Computed values

crystal & case & functional & remark & result \\
\hline
dissociation of SiCl$_3$F* into SiCl$_3$* and F* on Si-terminated hexagonal MoSi$_2$(10-11) & - & harmonic transition-state theory on RPBE//rev-vdW-DF2 & the reactant is unbound in this method, so this means little & log10 of the forward rate constant in s⁻¹ at 200 °C -0.5; log10 of the forward rate constant in s⁻¹ at 300 °C 1.8; log10 of the forward rate constant in s⁻¹ at 400 °C 3.3 \\
formation of CH$_3$C(O)CC(CH$_3$)O* + OH* from acac* + O* on the Ir(211) facet & acac: acetylacetonate & harmonic transition-state theory on rev-vdW-DF2 & this method missed its lab check on barriers; a much lower path may exist & 200 °C forward rate constant per site at unit coverages, log10(k/s⁻¹) -6.7; 300 °C forward rate constant per site at unit coverages, log10(k/s⁻¹) -3.3; 400 °C forward rate constant per site at unit coverages, log10(k/s⁻¹) -0.9; 300 °C reverse rate constant per site at unit coverages, log10(k/s⁻¹) -4.3 \\
the reaction cyclo[C(CHCH3)CHCHCHCHCH]* → cyclo[C(CHCH2)CHCHCHCHCH]* + H* on Mo(321) & - & harmonic transition-state theory on RPBE//rev-vdW-DF2 & - & log10 of the forward rate constant in s⁻¹ at 200 °C 9.5; log10 of the forward rate constant in s⁻¹ at 300 °C 10.1; log10 of the forward rate constant in s⁻¹ at 400 °C 10.5; 300 °C reverse rate constant per site at unit coverages, log10(k/s⁻¹) 6.8 \\
CH$_3$N(CH$_3$)CH$_2$CNCH$_3$(a) → CH$_3$NCCH$_2$(a) + N(CH$_3$)$_2$(a) at the Si-terminated CoSi$_2$(111) surface & - & harmonic transition-state theory on RPBE//rev-vdW-DF2 & - & log10 of the forward rate constant in s⁻¹ at 200 °C 6.9; log10 of the forward rate constant in s⁻¹ at 300 °C 8.2; log10 of the forward rate constant in s⁻¹ at 400 °C 9.1; 300 °C reverse rate constant per site at unit coverages, log10(k/s⁻¹) 2.2 \\
AlHF(a) → AlF(a) + H(a) on the W(110) facet & - & harmonic transition-state theory on rev-vdW-DF2 & this method missed its lab check on barriers & log10 of the forward rate constant in s⁻¹ at 200 °C 12.8; log10 of the forward rate constant in s⁻¹ at 300 °C 12.9; log10 of the forward rate constant in s⁻¹ at 400 °C 12.9; 300 °C reverse rate constant per site at unit coverages, log10(k/s⁻¹) 11.5 \\
the reaction CH3NH2* → CH2NH2* + H* on Ru/Si-terminated CsCl-type RuSi(110) & - & harmonic transition-state theory on RPBE//rev-vdW-DF2 & - & log10 of the forward rate constant in s⁻¹ at 200 °C -1.4; log10 of the forward rate constant in s⁻¹ at 300 °C 1.0; log10 of the forward rate constant in s⁻¹ at 400 °C 2.7; 300 °C reverse rate constant per site at unit coverages, log10(k/s⁻¹) 7.0; log10 of the reactive sticking probability at 300 °C -12.1 \\
dissociation of adsorbed CHCHCHC into adsorbed CHCHCH and adsorbed atomic carbon on the Si-terminated (111) surface of C54 TiSi$_2$ & - & harmonic transition-state theory on rev-vdW-DF2 & this method missed its lab check on barriers; the surface itself rearranges; the saddle has no imaginary mode on a rigid slab; the barrier may be too low, as DFT didn't follow the whole path & log10 of the forward rate constant in s⁻¹ at 200 °C -0.6; log10 of the forward rate constant in s⁻¹ at 300 °C 1.9; log10 of the forward rate constant in s⁻¹ at 400 °C 3.6; 300 °C reverse rate constant per site at unit coverages, log10(k/s⁻¹) -0.1 \\
surface reaction CH$_2$C_ads → CH$_2$_ads + C$_{ads}$ at the Al/Rh-terminated (110) surface of RhAl & - & harmonic transition-state theory on optB88-vdW//rev-vdW-DF2 & the same calculation in rev-vdW-DF2 missed its lab check on barriers & log10 of the forward rate constant in s⁻¹ at 200 °C -10.1; log10 of the forward rate constant in s⁻¹ at 300 °C -6.1; log10 of the forward rate constant in s⁻¹ at 400 °C -3.2; 300 °C reverse rate constant per site at unit coverages, log10(k/s⁻¹) 6.3 \\
reaction Ni(CH3N(CH3)CH2C(CH3)O)* → Ni* + CH3N(CH3)CH2C(CH3)O* on Ni-terminated δ-Ni2Si(100) (axes b < a < c) & - & harmonic transition-state theory on r²SCAN+rVV10//rev-vdW-DF2 & the same calculation in rev-vdW-DF2 missed its lab check on barriers; no saddle, as the path falls straight to the products & log10 of the forward rate constant in s⁻¹ at 200 °C 7.3; log10 of the forward rate constant in s⁻¹ at 300 °C 8.2; log10 of the forward rate constant in s⁻¹ at 400 °C 8.9; 300 °C reverse rate constant per site at unit coverages, log10(k/s⁻¹) 9.6 \\
elementary step CH$_3$CH$_2$CH$_2$C* + * → CH$_3$CH$_2$CHC* + H* on θ-CuAl$_2$(001) with Al termination & - & harmonic transition-state theory on RPBE//rev-vdW-DF2 & the surface itself rearranges & log10 of the forward rate constant in s⁻¹ at 200 °C 1.5; log10 of the forward rate constant in s⁻¹ at 300 °C 3.5; log10 of the forward rate constant in s⁻¹ at 400 °C 5.0; 300 °C reverse rate constant per site at unit coverages, log10(k/s⁻¹) 7.7 \\
TiBr4 + AlCl3 → AlBrCl3 + TiBr3 reaction with all species adsorbed on Al-terminated Al3Ti(110) & - & harmonic transition-state theory on rev-vdW-DF2 & this method missed its lab check on barriers; the program warned about an electronic state; close to its periodic image, so may depend on the cell's size & 200 °C forward rate constant per site at unit coverages, log10(k/s⁻¹) 2.6; 300 °C forward rate constant per site at unit coverages, log10(k/s⁻¹) 4.4; 400 °C forward rate constant per site at unit coverages, log10(k/s⁻¹) 5.7; 300 °C reverse rate constant per site at unit coverages, log10(k/s⁻¹) 11.9 \\
reaction Ru(PhEt)(chd)* + O* → Ru(PhEt)* + cyclo[CH(O)CH2CH2CHCHCH]* on Ru(0001) precovered with 7.5 O per nm² & 1.59 nm² cell, PhEt: ethylbenzene, chd: 1,3-cyclohexadiene & harmonic transition-state theory on rev-vdW-DF2 & this method missed its lab check on clean surfaces' barriers; only an estimate, as no saddle converged; may be too fast, as any rise to the separated fragments isn't counted & 200 °C forward rate constant per site at unit coverages, log10(k/s⁻¹) -11.3; 300 °C forward rate constant per site at unit coverages, log10(k/s⁻¹) -6.9; 400 °C forward rate constant per site at unit coverages, log10(k/s⁻¹) -3.9 \\
fragmentation of surface-bound Al(CH3CH(CH2)CH3)Cl2 into AlCl2 and CH3CH(CH2)CH3 adsorbates on the aluminum-terminated (110) facet of Al3Ta & - & harmonic transition-state theory on optB88-vdW//rev-vdW-DF2 & the same calculation in rev-vdW-DF2 missed its lab check on barriers & log10 of the forward rate constant in s⁻¹ at 200 °C 6.6; log10 of the forward rate constant in s⁻¹ at 300 °C 7.7; log10 of the forward rate constant in s⁻¹ at 400 °C 8.4; 300 °C reverse rate constant per site at unit coverages, log10(k/s⁻¹) 12.2; log10 of the reactive sticking probability at 300 °C 0.0 \\
BH$_2$F(a) → BHF(a) + H(a) on the Rh(211) facet & - & harmonic transition-state theory on r²SCAN+rVV10//rev-vdW-DF2 & the same calculation in rev-vdW-DF2 missed its lab check on barriers; the slab's lower magnetic state isn't used; further bonds break past the saddle & log10 of the forward rate constant in s⁻¹ at 200 °C 7.6; log10 of the forward rate constant in s⁻¹ at 300 °C 8.8; log10 of the forward rate constant in s⁻¹ at 400 °C 9.6; log10 of the reactive sticking probability at 300 °C 0.0 \\
chlorine transfer to the surface (WCl$_5$* → WCl$_4$* + Cl*) on tetragonal WSi$_2$(112) with Si termination and an initial Si adatom density of 14.5 nm⁻² & A = 1.24 nm² & harmonic transition-state theory on optB88-vdW//rev-vdW-DF2 & the same calculation in rev-vdW-DF2 missed its lab check on clean surfaces' barriers; the search may have missed a lower arrangement of the layer & log10 of the forward rate constant in s⁻¹ at 200 °C 11.0; log10 of the forward rate constant in s⁻¹ at 300 °C 11.4; log10 of the forward rate constant in s⁻¹ at 400 °C 11.6; log10 of the reactive sticking probability at 300 °C 0.0 \\
splitting of adsorbed Ta(NH$_3$)F$_3$ into adsorbed Ta(NH$_2$)F$_3$ and one hydrogen adatom on the nitrogen-terminated (10-11) plane of epsilon-phase TaN & - & harmonic transition-state theory on rev-vdW-DF2 & this method missed its lab check on barriers & log10 of the forward rate constant in s⁻¹ at 200 °C 6.5; log10 of the forward rate constant in s⁻¹ at 300 °C 7.6; log10 of the forward rate constant in s⁻¹ at 400 °C 8.4; 300 °C reverse rate constant per site at unit coverages, log10(k/s⁻¹) -6.5 \\
elementary step Mo(NH)(OH)* → Mo(H$_2$O)N* on β-Mo$_2$N(001) with Mo/N termination & - & harmonic transition-state theory on rev-vdW-DF2 & this method missed its lab check on barriers & log10 of the forward rate constant in s⁻¹ at 200 °C -9.7; log10 of the forward rate constant in s⁻¹ at 300 °C -5.7; log10 of the forward rate constant in s⁻¹ at 400 °C -2.8; log10(k$_{rev}$/s⁻¹) at 300 °C 6.5 \\
CH$_3$CHCH(a) → CH$_3$CCH(a) + H(a) on the Co(0001) facet & - & harmonic transition-state theory on rev-vdW-DF2 & this method missed its lab check on barriers & log10 of the forward rate constant in s⁻¹ at 200 °C 11.1; log10 of the forward rate constant in s⁻¹ at 300 °C 11.4; log10 of the forward rate constant in s⁻¹ at 400 °C 11.5; 300 °C reverse rate constant per site at unit coverages, log10(k/s⁻¹) 4.2 \\
decomposition of adsorbed Ti(HBr)(NH$_2$) to adsorbed Ti(NH$_2$) and adsorbed HBr on N/Ti-terminated TiN(100) & - & harmonic transition-state theory on RPBE//rev-vdW-DF2 & freeing the products takes more than this barrier; a reactant or product has no intact minimum & log10 of the forward rate constant in s⁻¹ at 200 °C 7.1; log10 of the forward rate constant in s⁻¹ at 300 °C 8.0; log10 of the forward rate constant in s⁻¹ at 400 °C 8.7 \\
reaction AlCpI* → AlI* + (Cp)* on Al-terminated γ-TiAl(110) & - & harmonic transition-state theory on r²SCAN+rVV10//rev-vdW-DF2 & the same calculation in rev-vdW-DF2 missed its lab check on barriers; the slab's lower magnetic state isn't used & log10 of the forward rate constant in s⁻¹ at 200 °C 8.2; log10 of the forward rate constant in s⁻¹ at 300 °C 8.9; log10 of the forward rate constant in s⁻¹ at 400 °C 9.5; 300 °C reverse rate constant per site at unit coverages, log10(k/s⁻¹) 10.5 \\
dissociation of H from adsorbed SiH$_3$OC(CH$_3$)(CHC(CH$_3$)(O)), leaving SiH$_2$OC(CH$_3$)(CHC(CH$_3$)(O))* with H* also adsorbed, at Pt(111) & - & harmonic transition-state theory on rev-vdW-DF2 & this method missed its lab check on barriers; a lower, chelated state may have been missed; it probably has a faster way to split; the saddle is mainly another motion than the bond's breaking & log10 of the forward rate constant in s⁻¹ at 200 °C 12.3; log10 of the forward rate constant in s⁻¹ at 300 °C 12.3; log10 of the forward rate constant in s⁻¹ at 400 °C 12.3 \\
the reaction CH3CC* → CH2CC* + H* on Al/Co-terminated CoAl(110) & - & harmonic transition-state theory on r²SCAN+rVV10//rev-vdW-DF2 & the same calculation in rev-vdW-DF2 missed its lab check on barriers; the slab's lower magnetic state isn't used & log10 of the forward rate constant in s⁻¹ at 200 °C 3.2; log10 of the forward rate constant in s⁻¹ at 300 °C 4.8; log10 of the forward rate constant in s⁻¹ at 400 °C 5.9; 300 °C reverse rate constant per site at unit coverages, log10(k/s⁻¹) 4.5 \\
bond-breaking step that turns adsorbed CH$_2$C(NH$_2$)NH$_2$ into adsorbed CH$_2$C(NH)NH$_2$ plus hydrogen adatom on Ni/Si-terminated NiSi(111) & - & harmonic transition-state theory on RPBE//rev-vdW-DF2 & the surface itself rearranges & log10 of the forward rate constant in s⁻¹ at 200 °C 6.3; log10 of the forward rate constant in s⁻¹ at 300 °C 7.5; log10 of the forward rate constant in s⁻¹ at 400 °C 8.3; 300 °C reverse rate constant per site at unit coverages, log10(k/s⁻¹) 1.6; log10 of the reactive sticking probability at 300 °C -1.5 \\
the reaction cyclo[CH(SiI)CHCHCHCH]* → cyclo[CH(Si)CHCHCHCH]* + I* on Si-terminated MnP-type RhSi(011) (axes b < a < c) & - & harmonic transition-state theory on r²SCAN+rVV10//rev-vdW-DF2 & the same calculation in rev-vdW-DF2 missed its lab check on barriers; the saddle has no imaginary mode on a rigid slab & log10 of the forward rate constant in s⁻¹ at 200 °C 7.3; log10 of the forward rate constant in s⁻¹ at 300 °C 8.2; log10 of the forward rate constant in s⁻¹ at 400 °C 8.8; 300 °C reverse rate constant per site at unit coverages, log10(k/s⁻¹) 11.6 \\
surface reaction Ta(cyclo[CCHCHCHCH])(CO)$_4$(ads) → Ta(CO)$_4$(ads) + cyclo[CCHCHCHCH](ads) on TaSi$_2$(10-12) (Si termination) & - & harmonic transition-state theory on optB88-vdW//rev-vdW-DF2 & the same calculation in rev-vdW-DF2 missed its lab check on barriers; the surface itself rearranges; the barrier may be far too high, as the path may not begin at the reactant's lowest pose & log10 of the forward rate constant in s⁻¹ at 200 °C 5.4; log10 of the forward rate constant in s⁻¹ at 300 °C 7.3; log10 of the forward rate constant in s⁻¹ at 400 °C 8.6; 300 °C reverse rate constant per site at unit coverages, log10(k/s⁻¹) 2.6 \\
the reaction Al(EtCp)(CH3)2* → Al(EtCp)(CH3)* + CH3* on Al-terminated RuAl(100) & - & harmonic transition-state theory on rev-vdW-DF2 & this method missed its lab check on barriers & log10 of the forward rate constant in s⁻¹ at 200 °C 3.0; log10 of the forward rate constant in s⁻¹ at 300 °C 4.9; log10 of the forward rate constant in s⁻¹ at 400 °C 6.2; 300 °C reverse rate constant per site at unit coverages, log10(k/s⁻¹) 6.0; log10 of the reactive sticking probability at 300 °C -0.1 \\
CCN(a) → CN(a) + C(a) on IrSi(011) (Si termination, b < a < c) & - & harmonic transition-state theory on rev-vdW-DF2 & this method missed its lab check on barriers & log10 of the forward rate constant in s⁻¹ at 200 °C -4.0; log10 of the forward rate constant in s⁻¹ at 300 °C -1.0; log10 of the forward rate constant in s⁻¹ at 400 °C 1.1; 300 °C reverse rate constant per site at unit coverages, log10(k/s⁻¹) 5.1 \\
the reaction CH2NH2* → CHNH2* + H* on Si-terminated ZrSi2(021) (axes c < a < b) & - & harmonic transition-state theory on RPBE//rev-vdW-DF2 & - & log10 of the forward rate constant in s⁻¹ at 200 °C -0.3; log10 of the forward rate constant in s⁻¹ at 300 °C 2.0; log10 of the forward rate constant in s⁻¹ at 400 °C 3.6; 300 °C reverse rate constant per site at unit coverages, log10(k/s⁻¹) 4.2 \\
dissociation step *CH$_3$CC → *CH$_3$C + *C on the Si-terminated (110) facet of Mo$_3$Si & - & harmonic transition-state theory on rev-vdW-DF2 & this method missed its lab check on barriers & log10 of the forward rate constant in s⁻¹ at 200 °C -2.8; log10 of the forward rate constant in s⁻¹ at 300 °C 0.0; log10 of the forward rate constant in s⁻¹ at 400 °C 2.0; 300 °C reverse rate constant per site at unit coverages, log10(k/s⁻¹) 7.1 \\
bond-breaking step that turns adsorbed CH$_3$N into adsorbed CH$_3$ plus nitrogen adatom on Co/Si-terminated CoSi(100) & - & harmonic transition-state theory on r²SCAN+rVV10//rev-vdW-DF2 & the same calculation in rev-vdW-DF2 missed its lab check on barriers; the slab's lower magnetic state isn't used & log10 of the forward rate constant in s⁻¹ at 200 °C -2.9; log10 of the forward rate constant in s⁻¹ at 300 °C -0.1; log10 of the forward rate constant in s⁻¹ at 400 °C 1.9 \\
SiI$_3$CH$_3$* decomposition to CH$_3$* + SiI$_3$* on an Si-terminated PtSi(011) slab with axes labelled so that b < a < c & - & harmonic transition-state theory on rev-vdW-DF2 & this method missed its lab check on barriers; only an estimate, as no saddle converged; further bonds break past the saddle & log10 of the forward rate constant in s⁻¹ at 200 °C -1.8; log10 of the forward rate constant in s⁻¹ at 300 °C 0.9; log10 of the forward rate constant in s⁻¹ at 400 °C 2.7; log10 of the reactive sticking probability at 300 °C -10.9 \\